Relaxed structures from a DFT study of As on Ga's site near the interface of Al2O3 on In0.5Ga0.5As(110)

They can include metastable forms and reference structures, such as a clean host or a free molecule. Learned potentials proposed many of the starting structures, and made any amorphous part.

A periodic cell (Al60As55Ga29H4In24O90, charge -1, net moment 1 μB), relaxed in r2SCAN:
262
Lattice="11.849 0 0 0 12.4576 0 0.4713 -0.3127 30.4117" pbc="T T T"
As 1.693 3.818 0.218
As 1.817 7.858 0.306
As 1.616 12.118 0.307
Ga 3.243 5.751 0.55
As 8.989 5.854 0.51
Ga 9.103 1.695 0.641
As 7.696 3.778 0.574
Ga 8.929 9.921 0.611
Ga 2.823 10.066 0.776
As 7.706 12.106 0.784
Ga 2.746 1.758 0.899
H 8.507 12.098 2.072
In 6.196 7.946 2.295
In 0.309 3.807 2.432
In 0.196 7.908 2.39
In 0.187 12.057 2.512
As 10.51 1.749 2.644
In 6.067 3.846 2.634
As 10.452 5.811 2.563
As 4.521 5.931 2.638
As 4.455 9.942 2.593
As 10.426 9.973 2.575
As 4.431 1.802 2.674
In 5.856 12.114 2.703
As 7.647 7.974 4.526
As 1.749 3.858 4.641
Ga 9.037 5.914 4.628
As 1.716 7.958 4.572
Ga 9.019 10.035 4.625
As 1.737 12.124 4.646
Ga 9.035 1.737 4.663
Ga 3.075 1.77 4.744
As 7.689 3.819 4.679
Ga 3.143 5.924 4.673
Ga 3.078 10.031 4.672
As 7.625 12.123 4.672
As 10.386 1.77 6.744
In 0.122 3.863 6.694
As 4.475 5.929 6.742
As 10.373 5.935 6.716
In 0.123 8.007 6.654
In 6.081 7.998 6.651
As 4.468 10.07 6.722
As 10.373 10.085 6.695
In 0.134 12.152 6.715
As 4.464 1.777 6.79
In 6.073 3.851 6.751
In 6.063 12.157 6.778
As 1.709 8.036 8.743
Ga 3.062 1.818 8.836
Ga 9.028 1.805 8.832
As 1.694 3.889 8.799
As 7.664 3.878 8.835
Ga 3.076 5.96 8.778
Ga 9.021 5.965 8.804
As 7.657 8.038 8.758
Ga 3.086 10.106 8.786
Ga 9.02 10.116 8.768
As 1.717 12.184 8.805
As 7.657 12.191 8.848
As 4.466 5.98 10.811
In 6.056 8.057 10.844
In 11.969 8.071 10.833
As 4.467 10.135 10.839
As 10.356 10.147 10.837
As 4.419 1.841 10.909
As 10.359 1.83 10.934
In 6.043 3.891 10.901
In 11.967 3.902 10.907
As 10.367 5.985 10.891
In 6.024 12.241 10.91
In 11.977 12.217 10.896
Ga 8.899 10.218 12.842
Ga 3.121 6.016 12.865
Ga 8.946 5.991 12.94
As 1.751 8.093 12.879
Ga 3.152 10.162 12.933
Ga 3.106 1.866 13.023
Ga 8.971 1.855 13.023
As 1.755 3.95 12.962
As 7.58 3.928 13.022
As 7.606 8.084 12.951
As 1.767 12.221 12.957
As 7.543 12.28 13.031
In 11.81 8.124 14.791
As 10.27 10.197 14.828
In 11.898 12.225 14.93
As 10.476 1.915 15.021
As 10.331 5.993 14.973
As 4.384 6.059 14.974
As 4.502 10.218 15.025
As 4.458 1.902 15.147
In 12.032 3.994 15.057
In 6.028 8.098 15.07
In 6.015 3.985 15.165
In 6.182 -0.132 15.339
Ga 2.576 6.346 16.645
Ga 2.759 9.963 16.752
Ga 8.944 10.272 16.902
Ga 2.834 1.998 17.018
As 7.933 3.796 17.026
As 1.702 12.254 16.971
Ga 8.997 6.013 17.07
As 1.083 8.206 17.056
As 7.594 8.07 17.197
As 1.503 4.184 17.312
As 7.81 -0.049 17.408
Ga 9.63 1.754 17.368
O 3.565 6.731 18.234
H 3.499 9.546 18.176
H 7.166 3.861 18.331
O 10.354 10.102 18.275
O 10.809 2.938 18.475
O 3.411 1.547 18.916
O 9.954 5.641 18.863
O 10.48 0.605 18.988
O 4.991 4.206 19.115
Al 11.331 4.554 19.147
Al 10.997 11.456 19.204
Al 2.115 0.238 19.325
Al 3.834 5.462 19.398
Al 3.858 8.083 19.357
Al 7.067 8.563 19.641
O 5.265 9.18 19.556
Al 9.756 9.23 19.722
O 8.071 9.998 19.689
O 0.799 11.313 19.768
O 8.791 7.784 19.876
Al 11.152 1.948 19.977
Al 4.017 2.835 19.978
O 6.291 11.705 20.073
O 2.787 4.25 20.193
O 3.239 11.346 20.19
O 1.1 1.495 20.259
O 0.656 5.78 20.32
Al 9.007 6.154 20.284
O 2.268 8.463 20.255
O 5.931 2.438 20.416
Al 6.247 4.157 20.382
O 4.558 6.74 20.41
Al 4.909 10.718 20.359
O 7.352 5.522 20.514
Al 1.899 10.193 20.518
O 11.301 8.701 20.615
Al 6.315 0.813 20.767
O 10.873 3.717 20.766
Al 0.757 7.498 20.804
O 10.084 10.882 20.759
Al 8.112 11.325 20.779
O 8.048 0.665 21.109
O 6.742 8.081 21.413
Al 1.663 4.772 21.463
Al 5.902 6.492 21.566
O 10.654 1.3 21.675
O 3.53 2.305 21.666
Al 1.834 1.961 21.787
O 5.41 4.675 21.867
O 9.824 6.059 21.901
O 5.203 0.543 22.05
Al 11.198 10.06 21.975
O 1.21 10.091 22.138
O 5.011 10.292 22.104
Al 9.001 1.548 22.243
Al 10.178 4.328 22.289
O 7.78 10.627 22.416
O 1.109 3.38 22.495
O 8.708 3.269 22.639
O 2.658 5.598 22.641
O 0.565 7.178 22.582
Al 6.493 9.376 22.581
O 1.413 0.657 22.939
Al 4.805 2.109 22.994
Al 11.464 0.548 23.054
O 5.188 6.743 23.147
Al 10.672 7.227 23.092
O 10.482 8.976 23.205
Al 4.749 11.724 23.205
Al 4.314 5.182 23.327
O 11.031 11.367 23.283
O 8.947 0.587 23.724
Al 1.986 9.792 23.7
O 11.062 4.494 23.779
O 2.878 8.302 23.774
O 6.426 2.084 23.889
Al 1.928 6.731 23.862
O 4.275 3.564 24.03
Al 7.946 11.55 23.986
O 4.077 0.862 24.142
O 3.258 10.995 24.093
Al 7.564 3.419 24.157
O 6.149 8.847 24.204
O 6.231 11.808 24.16
Al 0.429 3.189 24.329
O 11.193 1.699 24.358
Al 4.491 7.772 24.387
Al 2.334 0.799 24.455
Al 10.737 10.169 24.607
O 6.87 4.853 24.728
O 10.047 6.808 24.687
O 2.056 2.455 24.925
O 3.581 6.172 24.892
O 0.724 9.898 24.892
O 8.885 10.428 24.952
Al 9.54 1.431 25.231
O 0.855 6.411 25.158
Al 5.934 0.765 25.281
O 8.802 3.044 25.393
Al 11.25 5.491 25.367
Al 3.682 3.018 25.594
O 7.662 0.551 25.924
O 12.009 3.936 25.936
Al 6.519 8.598 25.924
Al 3.369 11.224 25.895
O 2.096 -0.001 25.982
O 4.772 8.3 26.112
O 7.479 7.112 26.163
Al 9.24 7.095 26.238
O 4.951 1.947 26.343
O 4.959 11.677 26.308
Al 6.74 5.438 26.354
O 10.793 10.428 26.401
Al 3.61 5.835 26.658
Al 0.739 10.131 26.732
O 2.934 4.156 26.755
O 2.592 9.944 26.765
Al 8.963 10.225 26.756
O 10.094 1.445 26.878
O 10.171 5.752 26.904
O 7.111 9.937 26.91
O 5.227 5.595 27.062
Al 8.961 3.256 27.182
Al 1.275 3.837 27.291
O 9.459 8.513 27.262
Al 3.689 8.72 27.478
O 7.64 4.449 27.565
O 2.824 7.145 27.613
Al 1.759 0.502 27.723
Al 7.898 0.459 27.676
O 0.536 8.65 27.706
Al 5.746 10.863 27.693
O 0.936 2.113 27.819
O 9.042 11.585 27.947
O 0.509 11.677 27.891
Al 4.917 1.313 28.08
Al 11.067 1.982 28.219
O 8.013 2.107 28.205
O 0.785 5.274 28.214
O 6.271 0.001 28.312
O 3.352 0.651 28.314
O 10.37 3.6 28.309
Al 1.181 7.085 28.468
Al 10.785 8.581 28.457
O 4.714 9.707 28.475
Al 10.83 5.36 28.587
Al 10.721 11.63 28.68
Al 6.91 3.368 28.87
O 5.383 2.653 29.043
O 11.217 7.041 29.121
O 10.693 0.807 29.487
O 10.584 10.02 29.464
H 4.764 5.511 29.805
As 7.926 7.778 30.399

A periodic cell (Al60As55Ga29H4In24O90, charge -2), relaxed in r2SCAN:
262
Lattice="11.849 0 0 0 12.4576 0 0.4713 -0.3127 30.4117" pbc="T T T"
As 1.685 3.87 0.249
As 1.705 7.982 0.215
As 1.68 12.157 0.326
As 7.89 3.697 0.545
Ga 3.149 5.92 0.517
Ga 8.881 9.933 0.454
Ga 9.21 1.598 0.608
As 9.175 5.803 0.655
As 7.756 12.126 0.8
Ga 2.754 1.81 0.934
Ga 2.811 10.059 0.864
In 6.287 7.993 2.118
H 8.539 12.063 2.097
In 0.272 7.966 2.399
In 0.406 3.765 2.507
In 6.146 3.903 2.538
As 10.418 9.973 2.483
In 0.218 12.033 2.496
As 10.581 1.737 2.642
As 4.577 5.991 2.552
As 4.521 9.965 2.614
As 4.489 1.869 2.671
As 10.624 5.789 2.683
In 5.881 12.156 2.677
As 7.693 8.006 4.443
Ga 9.072 1.776 4.627
As 7.736 3.871 4.636
Ga 3.237 5.981 4.623
Ga 9.098 5.959 4.632
As 1.784 8.007 4.589
Ga 9.064 10.072 4.558
As 1.796 12.163 4.631
As 1.858 3.894 4.683
Ga 3.149 10.079 4.663
As 7.665 12.168 4.652
Ga 3.155 1.8 4.751
In 0.178 8.067 6.65
In 6.156 8.051 6.586
As 10.436 1.836 6.718
In 0.18 3.924 6.688
In 6.131 3.909 6.711
As 4.54 5.992 6.726
As 10.426 5.995 6.735
As 4.539 10.122 6.712
As 10.418 10.143 6.66
In 0.183 12.213 6.681
As 4.539 1.822 6.805
In 6.136 12.204 6.766
As 7.71 8.108 8.731
Ga 3.147 10.176 8.745
Ga 9.083 10.182 8.744
Ga 3.126 1.887 8.834
Ga 9.086 1.885 8.801
As 1.759 3.962 8.799
As 7.711 3.953 8.818
Ga 3.136 6.037 8.76
Ga 9.075 6.037 8.807
As 1.762 8.111 8.752
As 1.772 12.256 8.78
As 7.726 12.263 8.842
As 4.506 6.067 10.821
In 6.11 8.136 10.813
In 0.179 8.154 10.843
As 4.527 10.223 10.79
As 10.412 10.227 10.832
As 4.478 1.928 10.925
As 10.421 1.93 10.905
In 0.185 3.995 10.898
In 6.102 3.99 10.89
As 10.426 6.072 10.904
In 0.176 12.306 10.858
In 6.089 12.327 10.893
Ga 8.959 10.296 12.839
Ga 3.16 6.114 12.88
As 1.796 8.195 12.906
As 7.65 8.177 12.943
Ga 3.198 10.261 12.85
As 1.796 12.312 12.934
As 7.632 -0.065 13.004
Ga 3.149 1.952 13.028
Ga 9.029 1.978 12.977
As 1.798 4.041 12.978
As 7.649 4.058 13.019
Ga 9.039 6.122 12.967
In 11.884 -0.131 14.871
In 11.97 8.309 14.931
As 10.286 10.275 14.868
As 4.608 10.377 14.862
As 10.486 2.029 15.001
As 4.419 6.158 14.999
As 10.439 6.165 15.03
In 6.048 8.209 15.045
In 6.048 4.078 15.135
In 12.06 4.098 15.06
As 4.485 2 15.166
In 6.258 -0.014 15.284
Ga 2.644 6.507 16.699
Ga 3.058 10.362 16.728
As 1.657 -0.034 16.912
Ga 8.918 10.3 16.927
Ga 2.827 2.104 17.024
As 7.942 3.862 17.011
Ga 9.006 6.076 17.048
As 1.408 8.545 17.134
As 7.565 8.117 17.215
Ga 9.619 1.777 17.333
As 1.511 4.328 17.336
As 7.802 0.004 17.422
H 4.019 10.498 17.978
H 7.159 3.988 18.304
O 10.299 10.059 18.321
O 3.592 6.733 18.351
O 10.814 2.92 18.456
O 3.401 1.541 18.913
O 9.942 5.64 18.883
O 10.471 0.583 18.977
Al 11.311 4.535 19.119
O 4.976 4.177 19.16
Al 10.942 11.429 19.224
Al 2.09 0.221 19.278
Al 3.791 5.394 19.445
Al 3.825 7.95 19.603
O 5.151 9.103 19.578
Al 7.008 8.529 19.689
O 0.759 11.28 19.727
Al 9.7 9.194 19.769
O 8.014 9.961 19.771
O 8.723 7.75 19.909
Al 11.147 1.92 19.956
Al 4.019 2.789 19.996
O 6.245 11.667 20.06
O 1.091 1.458 20.242
O 2.752 4.198 20.237
O 3.169 11.356 20.229
Al 8.969 6.12 20.29
Al 4.84 10.703 20.304
O 5.936 2.402 20.423
Al 6.221 4.122 20.44
O 0.66 5.811 20.429
O 2.251 8.459 20.368
Al 1.841 10.202 20.548
O 7.317 5.49 20.573
O 4.476 6.621 20.577
O 10.886 3.704 20.748
O 11.236 8.637 20.703
Al 6.295 0.768 20.765
O 10.047 10.858 20.785
Al 8.076 11.28 20.872
Al 0.737 7.494 20.967
O 8.02 0.621 21.142
Al 1.621 4.723 21.493
O 6.656 8.055 21.472
O 10.637 1.26 21.643
O 3.543 2.278 21.679
Al 5.882 6.431 21.68
Al 1.861 1.888 21.759
O 5.378 4.612 21.927
O 9.782 6.036 21.905
O 5.165 0.507 22.033
Al 11.121 10.048 22.024
O 4.933 10.259 22.061
O 1.132 10.061 22.157
Al 8.996 1.495 22.267
Al 10.17 4.302 22.264
O 1.112 3.287 22.467
O 7.728 10.637 22.502
Al 6.43 9.404 22.628
O 8.737 3.224 22.659
O 2.516 5.543 22.756
O 0.494 7.183 22.77
O 1.436 0.574 22.892
Al 11.489 0.505 22.99
Al 4.825 2.071 23.004
Al 10.563 7.26 23.075
O 10.359 8.995 23.227
Al 4.671 11.683 23.157
O 5.127 6.646 23.256
O 10.991 11.362 23.308
Al 4.206 5.117 23.358
O 11.142 4.5 23.698
Al 1.889 9.76 23.732
O 8.97 0.586 23.777
O 6.432 2.009 23.87
O 2.766 8.257 23.871
O 4.27 3.511 24.053
Al 1.822 6.685 24.055
O 3.164 10.982 24.076
O 6.11 11.71 24.138
O 4.067 0.822 24.15
Al 0.494 3.139 24.247
Al 7.608 3.282 24.218
O 6.009 8.816 24.214
Al 7.857 11.636 24.174
O 11.268 1.687 24.265
Al 2.32 0.698 24.446
Al 4.399 7.724 24.439
O 10.073 6.804 24.67
Al 10.628 10.191 24.659
O 6.949 4.723 24.801
O 2.061 2.369 24.889
O 3.426 6.104 24.936
O 0.604 9.884 24.898
O 8.817 10.401 24.984
Al 9.747 1.403 25.222
Al 5.79 0.618 25.313
Al 11.107 5.346 25.312
O 8.899 2.927 25.428
Al 3.68 2.908 25.591
O 0.744 6.42 25.551
O 12.017 3.854 25.842
O 7.523 0.332 25.851
Al 6.417 8.545 25.931
Al 3.325 11.143 25.901
O 2.09 -0.054 25.998
O 7.37 7.06 26.093
O 4.69 8.218 26.149
Al 9.123 6.948 26.166
O 4.9 11.616 26.317
O 4.944 1.886 26.358
Al 6.679 5.392 26.372
O 9.746 5.309 26.521
O 10.71 10.505 26.485
O 2.915 4.026 26.735
Al 3.548 5.715 26.689
O 2.525 9.847 26.706
Al 0.688 10.128 26.727
O 10.303 0.966 26.78
Al 8.834 10.148 26.778
O 7.009 9.866 26.907
O 5.159 5.54 27.033
Al 9.018 3.688 27.091
O 9.392 8.422 27.1
Al 1.251 3.649 27.217
Al 0.883 6.838 27.472
O 2.694 7.061 27.492
Al 3.586 8.645 27.51
O 12.256 8.576 27.495
Al 7.873 0.454 27.587
O 7.544 4.511 27.663
Al 5.699 10.828 27.731
Al 1.761 0.426 27.772
O 0.884 1.999 27.797
O 0.575 11.564 27.905
O 8.158 2.138 27.981
O 8.872 11.502 27.956
Al 4.93 1.307 28.117
Al 10.98 1.841 28.13
O 0.852 5.08 28.138
O 6.25 -0.004 28.284
O 3.354 0.676 28.319
O 10.438 3.522 28.257
Al 10.695 8.451 28.341
Al 10.653 11.546 28.394
O 11.058 6.755 28.484
O 4.605 9.69 28.45
Al 7.052 3.263 28.871
Al 11.112 5.069 29.026
O 5.506 2.6 29.076
O 10.536 9.934 29.285
O 10.657 0.675 29.402
H 4.643 5.606 29.743
As 7.752 8.033 30.163

A periodic cell (Al60As55Ga29H4In24O90, charge -2), relaxed in r2SCAN:
262
Lattice="11.849 0 0 0 12.4576 0 0.4713 -0.3127 30.4117" pbc="T T T"
As 1.731 3.793 0.205
As 1.812 7.842 0.306
As 1.63 12.094 0.307
As 7.777 3.684 0.529
Ga 3.261 5.742 0.528
As 8.894 5.861 0.513
Ga 8.839 9.96 0.474
Ga 9.174 1.632 0.596
Ga 2.836 10.049 0.793
As 7.719 12.14 0.805
Ga 2.756 1.727 0.909
In 6.27 7.946 2.116
H 8.516 12.104 2.093
In 0.368 3.779 2.432
In 0.176 7.877 2.379
As 10.502 5.742 2.512
As 10.389 9.939 2.475
In 0.184 11.997 2.493
As 10.562 1.721 2.619
In 6.112 3.811 2.558
As 4.589 5.927 2.586
As 4.474 9.898 2.599
As 4.448 1.788 2.677
In 5.851 12.086 2.684
As 7.67 7.943 4.431
As 1.738 7.947 4.543
Ga 9.055 1.718 4.617
As 1.803 3.842 4.635
As 7.717 3.807 4.632
Ga 3.189 5.918 4.619
Ga 9.091 5.893 4.557
Ga 9.036 10.008 4.556
As 1.749 12.109 4.632
As 7.641 12.103 4.648
Ga 3.102 1.747 4.742
Ga 3.096 10.023 4.656
In 0.146 7.994 6.62
In 6.123 7.984 6.573
As 10.407 1.766 6.715
In 6.102 3.841 6.7
In 0.145 3.862 6.66
As 4.505 5.925 6.71
As 10.388 5.927 6.687
As 4.499 10.055 6.707
As 10.387 10.071 6.654
In 0.146 12.141 6.691
As 4.498 1.761 6.788
In 6.097 12.14 6.758
Ga 3.103 5.96 8.746
As 1.73 8.035 8.721
As 7.674 8.037 8.719
Ga 9.048 10.108 8.736
Ga 3.085 1.815 8.819
Ga 9.053 1.807 8.803
As 1.717 3.889 8.777
As 7.682 3.878 8.805
Ga 9.044 5.964 8.774
Ga 3.116 10.101 8.763
As 1.738 12.179 8.785
As 7.688 12.188 8.835
As 4.485 5.987 10.796
In 6.081 8.063 10.811
In 11.992 8.074 10.808
As 4.487 10.14 10.831
As 10.376 10.15 10.823
As 4.438 1.846 10.902
As 10.382 1.837 10.917
In 6.064 3.897 10.871
In 11.991 3.911 10.884
As 10.385 5.991 10.876
In 6.048 12.246 10.887
In 12 12.22 10.875
Ga 8.921 10.228 12.833
Ga 3.142 6.03 12.853
Ga 8.967 6.006 12.925
As 1.767 8.106 12.867
As 7.621 8.097 12.938
Ga 3.172 10.173 12.923
As 1.781 12.232 12.949
Ga 3.123 1.879 13.013
Ga 8.994 1.868 13.004
As 7.6 3.941 13.001
As 1.77 3.965 12.953
As 7.563 12.292 13.017
In 11.827 8.14 14.781
As 10.28 10.213 14.836
In 11.914 12.241 14.924
As 10.488 1.932 15.016
In 12.043 4.014 15.047
As 10.338 6.014 14.975
As 4.402 6.082 14.97
As 4.52 10.239 15.022
As 4.475 1.924 15.142
In 6.036 4.006 15.142
In 6.052 8.121 15.067
In 6.204 -0.11 15.325
Ga 2.597 6.37 16.648
Ga 2.776 9.988 16.748
Ga 8.952 10.298 16.915
Ga 2.855 2.025 17.016
As 7.942 3.828 17.018
As 1.1 8.23 17.047
As 1.723 12.28 16.969
Ga 8.994 6.051 17.072
As 7.593 8.109 17.222
As 1.512 4.21 17.306
As 7.81 -0.026 17.412
Ga 9.63 1.777 17.359
O 3.579 6.769 18.244
H 3.492 9.573 18.189
H 7.16 3.885 18.314
O 10.34 10.13 18.315
O 10.811 2.966 18.47
O 3.429 1.578 18.924
O 9.945 5.672 18.877
O 10.487 0.632 18.989
O 5.014 4.249 19.123
Al 11.322 4.582 19.142
Al 10.986 11.484 19.242
Al 2.123 0.263 19.32
Al 3.859 5.507 19.41
Al 3.849 8.128 19.365
O 5.267 9.216 19.56
Al 7.056 8.605 19.691
Al 9.738 9.263 19.761
O 8.065 10.036 19.769
O 0.797 11.348 19.778
O 8.772 7.814 19.897
Al 11.16 1.976 19.971
Al 4.04 2.874 19.973
O 6.299 11.742 20.096
O 1.115 1.532 20.248
O 2.794 4.291 20.168
O 3.234 11.375 20.197
O 0.643 5.819 20.314
Al 9.004 6.187 20.301
O 2.25 8.499 20.269
O 5.961 2.475 20.422
Al 6.255 4.197 20.405
O 4.558 6.792 20.431
Al 4.913 10.757 20.359
O 7.352 5.561 20.547
Al 1.889 10.23 20.544
O 11.272 8.725 20.653
Al 6.327 0.848 20.791
O 10.875 3.739 20.763
Al 0.739 7.533 20.823
O 10.088 10.919 20.806
Al 8.119 11.346 20.884
O 8.054 0.691 21.164
Al 1.66 4.805 21.426
O 6.726 8.139 21.47
Al 5.893 6.541 21.603
O 10.677 1.301 21.665
O 3.559 2.382 21.672
Al 1.873 1.997 21.765
O 5.381 4.717 21.861
O 9.82 6.083 21.915
O 5.171 0.583 22.036
Al 11.172 10.075 22.03
O 4.986 10.317 22.095
O 1.181 10.118 22.159
Al 9.04 1.546 22.287
Al 10.184 4.351 22.287
O 1.131 3.412 22.46
O 7.781 10.707 22.525
O 2.626 5.639 22.617
O 0.538 7.213 22.598
Al 6.492 9.463 22.642
O 8.751 3.266 22.673
O 1.479 0.669 22.896
Al 11.539 0.55 23.006
Al 4.831 2.15 23.009
Al 10.654 7.249 23.131
O 5.18 6.738 23.197
Al 4.695 11.749 23.168
Al 4.263 5.204 23.308
O 10.459 9.001 23.268
O 11.042 11.402 23.328
Al 1.931 9.821 23.734
O 9.011 0.656 23.813
O 11.093 4.52 23.756
O 2.832 8.335 23.783
O 6.443 2.083 23.891
Al 1.887 6.753 23.871
O 4.088 0.891 24.147
O 4.311 3.611 24.054
O 3.206 11.035 24.083
O 6.137 11.787 24.14
Al 7.641 3.348 24.207
O 6.075 8.87 24.227
Al 7.886 11.703 24.206
O 11.335 1.746 24.283
Al 0.506 3.258 24.284
Al 4.441 7.791 24.396
Al 2.344 0.84 24.452
O 10.009 6.781 24.708
Al 10.691 10.226 24.676
O 7.03 4.81 24.786
O 2.096 2.509 24.877
O 3.483 6.193 24.869
O 0.666 9.927 24.936
O 8.871 10.467 25.007
Al 9.819 1.491 25.22
O 0.797 6.424 25.159
Al 5.79 0.709 25.297
O 8.935 3.008 25.445
Al 11.212 5.468 25.37
Al 3.687 3.08 25.62
O 7.51 0.389 25.861
O 11.999 3.925 25.916
Al 6.449 8.592 25.94
Al 3.328 11.235 25.89
O 2.103 0.051 25.978
O 4.716 8.262 26.132
Al 9.166 7.042 26.241
O 7.407 7.113 26.163
O 4.908 11.688 26.322
O 4.908 1.965 26.357
Al 6.686 5.445 26.352
O 10.755 10.478 26.519
Al 3.513 5.85 26.634
O 2.568 9.931 26.729
O 10.304 1.054 26.799
O 2.859 4.171 26.765
Al 0.731 10.13 26.777
Al 8.875 10.196 26.795
O 5.129 5.52 26.937
O 10.02 5.609 26.896
O 7.038 9.922 26.911
Al 8.944 3.547 27.156
O 9.434 8.479 27.207
Al 1.214 3.826 27.321
Al 3.64 8.72 27.492
Al 7.849 0.472 27.59
O 7.559 4.543 27.636
O 2.77 7.145 27.618
Al 1.76 0.515 27.734
O 0.51 8.637 27.705
Al 5.71 10.881 27.721
O 0.913 2.105 27.817
O 0.577 11.649 27.889
O 8.902 11.564 27.949
O 8.063 2.158 27.992
Al 4.897 1.336 28.097
Al 11.026 1.903 28.144
O 10.381 3.532 28.237
O 0.716 5.265 28.224
O 6.24 0.038 28.304
O 3.342 0.671 28.34
Al 10.739 8.583 28.435
Al 10.672 11.624 28.433
Al 1.128 7.077 28.492
O 4.647 9.734 28.469
Al 10.767 5.33 28.675
Al 6.96 3.315 28.874
O 5.417 2.655 29.05
O 11.169 7.039 29.087
O 10.667 0.745 29.416
O 10.535 10.059 29.36
H 4.755 5.527 29.759
As 7.705 8.042 30.147
